Computed values

r2SCAN gives a Ga atom (bonded to 4 O; 3.86 Å from the defect) at interstitial H (charge -1; as H on metal; nearest metals Ga at 1.6 Å, Zn at 2.9 Å, Ga at 3.2 Å, In at 3.2 Å and Ga at 3.3 Å) in amorphous InGaZnO₄ (a-InGaZnO₄) (remark: such values missed their lab check; a learned potential made the glass; usually not the lowest form at this charge) a nuclear quadrupole coupling constant C_Q of ⁷¹Ga of 27.9 MHz and an EFG asymmetry parameter η of 0.63.